Computed values

Task: estimate the PBE0-1/3 result for Ba2Zn2AsSbF2 (space group P4mm).
Answer: calculated E_g (direct) 1.690 eV

Q: What does PET-OMAD-S (machine-learned potential) give for HfAlSi (space group Fdd2)?
A: The lowest optical phonon frequency at Γ (imaginary shown as negative) is 80.50 1/cm.

Task: estimate the HSE result for CaNiPd (space group Imma) (remark: doubtful: it includes the strain energy of another functional's geometry).
Answer: E_f -0.44 eV/atom

Task: estimate the r²SCAN result for CaCdZnTe2Se (space group C2).
Answer: static ε_r 9.4

Task: estimate the PET-OMAD-S (machine-learned potential) result for YSc2InN4 (space group Cmmm) (-0.5% biaxial strain in the (001) plane).
Answer: cell volume per atom 12.2 Å3/atom

Q: What does TPSS give for ordered Si0.5Ge0.5 (space group P-3m1) (+0.75% equibiaxial strain in (0001))?
A: The E_strain is -1.811 meV/atom and the mean in-plane stress (negative in compression) is 1.539 GPa.

Task: estimate the AM05 result for NaS3 (disodium hexasulfide) (space group Imm2).
Answer: density of states N(E) averaged over approximately E_F ± 0.2 eV 0.164 states/eV per atom and mean Fermi velocity ⟨v_F⟩ 5.380 10⁵ m/s

Task: estimate the r²SCAN result for Ba5SrSSe3Te2 (space group Cm).
Answer: theoretical density 4.796 g/cm3, average distance from each atom to its closest neighbor 3.274 Å, unit cell dimension a 20.62 Å, unit cell dimension b 4.727 Å, c 9.478 Å and interaxial angle β in the conventional cell 103.3 °

Q: What does GGA-PBEsol give for HfZrTi2Si2 (space group Cm) (remark: without LO-TO splitting)?
A: The ω_max(Γ) is 397 1/cm.

Task: estimate the GGA-PBEsol result for InGa2P2As (space group I-4m2) (at p = 1 GPa) (remark: without LO-TO splitting).
Answer: ω_max(Γ) 352 1/cm

Task: estimate the HSE result for SrAl2Ge2O8 (space group P-3).
Answer: calculated E_g (direct) 5.875 eV

Q: What does GGA-PBEsol give for Ta3W4Ti (space group Pmm2)?
A: The compression modulus is 243 GPa.

Task: estimate the HSE result for AlB4N5 (space group I-4m2) (-1.5% equibiaxial strain in (001)).
Answer: calculated E_g (direct) 5.318 eV

Q: What does r²SCAN give for La3Zn2 (space group I4/mmm) (remark: without LO-TO splitting)?
A: The ω_max(Γ) is 117 1/cm.

Q: What does BLYP give for CrMoSi4C6 (space group P3m1) (remark: doubtful: it includes the strain energy of another functional's geometry)?
A: The E_f is 0.02 eV/atom.

Q: What does PBEsol+DMFT give for ScNbCo4 (space group F-43m) (under biaxial strain of +2% in the (110) plane, other dimensions fixed)?
A: The highest long-lived on-site d-electron moment in the paramagnetic (PM) phase is 0.284 Bohr magnetons, the maximum short-time (τ = 0) d-shell moment is 1.782 Bohr magnetons and the quasiparticle mass enhancement is 1.477.